DFT results

r²SCAN+rVV10 run on C16H12FeN6S4 (space group P21/c) finished: H 1s electron count per atom (filled states) = 0.6, occupied H 1s band centre relative to EF = -7.94 eV, S 3p electron count per atom (filled states) = 4.3, occupied S 3p band centre relative to EF = -3.49 eV
r²SCAN+rVV10 run on BiSbOSe2 (space group P4/nmm) finished: Sb 5p electron count per atom (filled states) = 2.2, centre of gravity of the occupied Sb 5p states with respect to the top of the valence band = -4.09 eV, O 2p electron count per atom (filled states) = 4.9, centre of gravity of the occupied O 2p states with respect to the top of the valence band = -4.34 eV, Se 4p electron count per atom (filled states) = 4.5, centre of gravity of the occupied Se 4p states with respect to the top of the valence band = -3.01 eV
r²SCAN run on Y6Ni2Zn (space group Immm) finished: Y 4d electron count per atom (filled states) = 2.2, occupied Y 4d band centre relative to EF = -1.41 eV, Ni 3d electron count per atom (filled states) = 8.9, occupied Ni 3d band centre relative to EF = -2.07 eV, Zn 3d electron count per atom (filled states) = 9.9, occupied Zn 3d band centre relative to EF = -6.94 eV
r²SCAN run on RbNiRhS3 (space group P2_1/m) finished: S 3p electron count per atom (filled states) = 4.7, centre of gravity of the occupied S 3p states with respect to the top of the valence band = -3.76 eV
r²SCAN+rVV10 run on C26H36B10O8 (space group P-1) finished: O 2p electron count per atom (filled states) = 4.5, centre of gravity of the occupied O 2p states with respect to the top of the valence band = -3.22 eV
r²SCAN run on MnZnSn4 (space group I4/mcm) finished: Sn 5p electron count per atom (filled states) = 2.7, occupied Sn 5p band centre relative to EF = -3.38 eV
r²SCAN run on NbMnCoRu (space group F-43m) finished: Nb 4d electron count per atom (filled states) = 4.2, occupied Nb 4d band centre relative to EF = -3.08 eV, Mn 3d electron count per atom (filled states) = 5.5, occupied Mn 3d band centre relative to EF = -2.82 eV, Co 3d electron count per atom (filled states) = 7.8, occupied Co 3d band centre relative to EF = -2.35 eV
r²SCAN+rVV10 run on Ba2CaPd4Bi3 (space group P-4m2) finished: Bi 6p electron count per atom (filled states) = 3.9, occupied Bi 6p band centre relative to EF = -2.78 eV
r²SCAN run on TbMo2SbO9 (space group C2/c) finished: Tb 5d electron count per atom (filled states) = 1.1, centre of gravity of the occupied Tb 5d states with respect to the top of the valence band = -3.44 eV, Mo 4d electron count per atom (filled states) = 3.4, centre of gravity of the occupied Mo 4d states with respect to the top of the valence band = -4.27 eV, Sb 5s electron count per atom (filled states) = 1.5, centre of gravity of the occupied Sb 5s states with respect to the top of the valence band = -5.60 eV
r²SCAN+rVV10 run on KAgBeBr4 (space group P2_1/m) finished: K 3p electron count per atom (filled states) = 6.0, centre of gravity of the occupied K 3p states with respect to the top of the valence band = -12.66 eV, Ag 4d electron count per atom (filled states) = 9.9, centre of gravity of the occupied Ag 4d states with respect to the top of the valence band = -1.73 eV, Br 4p electron count per atom (filled states) = 5.4, centre of gravity of the occupied Br 4p states with respect to the top of the valence band = -2.03 eV
r²SCAN run on Pd3Pt3Al2 (space group Pmmm) finished: Pd 4d electron count per atom (filled states) = 9.3, occupied Pd 4d band centre relative to EF = -3.07 eV, Pt 5d electron count per atom (filled states) = 9.0, occupied Pt 5d band centre relative to EF = -3.30 eV, Al 3p electron count per atom (filled states) = 2.0, occupied Al 3p band centre relative to EF = -4.46 eV
r²SCAN run on YMn3Si2 (space group C2/m) finished: Y 4d electron count per atom (filled states) = 2.2, occupied Y 4d band centre relative to EF = -2.44 eV, Mn 3d electron count per atom (filled states) = 5.7, occupied Mn 3d band centre relative to EF = -2.75 eV, Si 3p electron count per atom (filled states) = 3.3, occupied Si 3p band centre relative to EF = -3.34 eV